When carbon substituting for nitrogen (site 2 of 6) in ordered Hf0.5Zr0.5N (space group Pm, #6) (16.7% C-doped) is calculated with DFT-r2SCAN, the density of states within about 0.4 eV of the Fermi level is 0.281 states/eV per atom.
When a neutral ruthenium vacancy (site 4 of 4) in MoRu7 intermetallic (space group Cmm2, #35) (cell size N_atoms = 32) is calculated with DFT-PBEsol, the density of states within about 0.4 eV of the Fermi level is 0.943 states/eV per atom.
We ran DFT-PBEsol on Li substituting for Pd (site 3 of 3) in Pd4Ni2Ge3 (space group Amm2) (6.25% Li) and found that its density of states within about 0.4 eV of the Fermi level is 0.252 states/eV per atom.
When scandium substituting for titanium (site 1 of 4) in Zr3Ti4PdSi8 (zirconium titanium palladium silicide) (space group Pm, #6) (25% Sc-doped) is calculated with DFT-PBE, the density of states within about 0.4 eV of the Fermi level is 0.559 states/eV per atom.